{"compound": "bare Al(111)", "system": "reaction SiH2Cl* → SiH2* + Cl* (further dissociation; following SiH2Cl2 → SiH2Cl* + Cl*; the grafted Si is bonded to one Al of the surface), 1.10 nm² cell", "method": "RPBE//r2SCAN+rVV10", "remark": "not checked against measurements", "E_rxn [eV]": 0.23}
{"compound": "F/AlN(0001) at θ = 0.75 F per surface Al", "system": "C atom (in C2H5; bonded to 3 H and C, and to Al of the surface) of reacted ZnEt2 (split into C2H5Zn (on F) and C2H5 (on Al)), coverage 1.00 per nm²", "method": "HSE06 ΔSCF on r2SCAN+rVV10 geometries", "remark": "its lab check passed, but had no case like this; the slab has an unscreened polarization field; the slab's own field lowers the top's lines by roughly 0.55 eV against the substrate's; other products may be lower", "C 1s binding energy (referenced to the vacuum level of the adsorbate-free surface, calibrated to one measured line) [eV]": 290.89}
{"compound": "a-HfO2 with an areal fluorine density of 6.7×10¹⁴ cm⁻²", "system": "ligand transfer F* + GaCl3 → Cl* + GaFCl2, which hands Cl to a top Hf atom (originally bonded to 5 F and 1 O), 1.19 nm² cell", "method": "r2SCAN+rVV10", "remark": "one patch of a glass that a learned potential made; the surface is metastable, as it has a lower form", "bond distance of the new Cl–Hf bond in the final state [Å]": 2.35}
{"compound": "the reaction MoCl5* → MoCl4* + Cl* on Si-terminated Mo3Si(110) precovered with 17.7 Mo per nm²", "system": "1.35 nm² cell", "method": "r2SCAN+rVV10//rev-vdW-DF2", "remark": "the same calculation in rev-vdW-DF2 missed its lab check on clean surfaces' barriers; a reactant or product has no intact minimum; the clean surface's value is doubtful; further bonds break past the saddle", "ΔEa,app (covered − clean), with gas-phase reference states [eV]": -5.13}
{"compound": "zinc-blende SiGe", "space_group": "F-43m", "system": "Fe on Si's site, an ordered alloy, charge -2, spin 2, about Td symmetry, nucleus: Si with 4 Ge at 2.38 to 2.40 Å, 3.94 Å from the atom with the most spin, mean of 12 alike", "method": "PBEsol on HSE06 geometries", "remark": "a mean over unlike nuclei or directions", "spin density integrated over the atom's Voronoi cell [electrons]": 0.024}
{"compound": "H-covered Ge(110) with one adatom bound to each topmost Ge", "system": "etch step (*Ge)(*GeH)2Ge• + NF3(g) → (*Ge)(*GeH)2GeF + NF2(g) (the dangling bond taking F from NF3), 1.36 nm² cell", "method": "r2SCAN+rVV10", "bond length d_Ge–F in the product for the bond formed in the reaction [Å]": 1.78}
{"compound": "amorphous In-Ga-O with In:Ga = 2:1", "system": "O atom (bonded to 3 In and 1 Ga; 3.79 Å from the defect) (the higher in shift of 2 such) at interstitial H (charge +1; as a hydroxyl; nearest metals In at 2.5 Å, In at 2.6 Å, In at 2.8 Å, Ga at 2.8 Å and In at 3.1 Å)", "method": "r2SCAN", "remark": "not checked against measurements; a learned potential made the glass; without the cell's charged background, about 0.2 eV higher per unit of positive charge; with the core hole its sign may differ", "initial-state ΔBE(O 1s) vs. the O mean in the defect-free film [eV]": 0.25, "O 1s binding energy shift without final-state effects, relative to the same atom in the absence of the defect [eV]": 0.09}
{"compound": "isolated Rh adatom at the A step of stepped Pd(111) (square microfacet)", "method": "transition-state theory on r2SCAN+rVV10 with PBEsol's prefactor", "remark": "this method missed its lab check on barriers; the adatom is metastable, as it's lower once it enters or rearranges the surface; the slab's magnetism may be an artefact; the prefactor is assumed, and may be tenfold off", "per-path rate constant for interlayer exchange down the step at 25 °C [s⁻¹]": 8.7e+10}